Computed values

Compound; Symmetry; Functional; Result
LaAcNi4P4; Cmmm; r2SCAN meta-GGA; cell volume per atom 17 A^3/atom
Mg2RhH2; I4/mmm; phonons alone in PBEsol, at 300 K; electron MFP at room temperature 7.8 nm
Si2SbH; Pnma; r2SCAN+D4; cell volume per atom 21 A^3/atom
HfBeSi; P63/mmc; DFT (PBEsol); "electron-phonon resistivity at room temperature along the direction of highest conductivity 12.50 uOhm cm; maximum-to-minimum directional resistivity ratio 1.11; resistivity due to phonon scattering at 77 K, calculated with Ziman's formula 1.54 uOhm cm; temperature coefficient of the phonon-limited resistivity at room temperature 0.422 % per K; electron momentum relaxation time at room temperature (Drude model) 45.7 fs; PBEsol plasma energy 2.83 eV"